Simulation summary

Task: estimate the HSE06 hybrid DFT result for BaSr7Ti4Tc4O24 (P4/mmm).
Answer: computed band gap 2.64 eV